Computed values

crystal, symmetry, case, functional, remark, isotropic hyperfine interaction with the ²⁹Si nucleus [MHz], silicon-29 dipolar hyperfine coupling constant (A∥ − A_iso)/2 [MHz]
4H-silicon carbide, #186, "Ga_Si–Si_C, 4H polytype, charge 0, spin 1/2, on the hexagonal site of Si and the quasi-cubic site of C, about Cs symmetry, nucleus: Si with 3 Si at 2.15 to 2.16 Å and 1 Ga at 2.29 Å, part of the defect and with the most spin", DFT-HSE06, the isotropic part lacks core polarization, -42.9, -56.2
silicon, -, "In_Si–S_Si, charge 0, spin 1/2, about C3v symmetry, nucleus: Si with 4 Si at 2.36 Å, 4.49 Å from the atom with the most spin, mean of 3 alike", PBEsol on HSE06 geometries, probably depends on the cell's size; the isotropic part lacks core polarization, -11.3, 0.03
alpha-quartz SiO2, P3221, "Zr on Si's site next to interstitial F, charge 0, spin 1/2, about C1 symmetry, nucleus: Si with 4 O at 1.60 to 1.62 Å, 4.58 Å from the atom with the most spin", PBEsol on HSE06 geometries, the isotropic part lacks core polarization, 1.40, -0.28
β-Si3N4, P63/m, "Hf on Si's site next to Si on N's site, charge -2, spin 1/2, on the N site with 3 Si at a mean 1.74 Å, about C1 symmetry, nucleus: Si with 3 N at 1.78 to 1.83 Å and 1 Si at 2.39 Å, 2.39 Å from the atom with the most spin", DFT-HSE06, the isotropic part lacks core polarization, 15.4, -14.5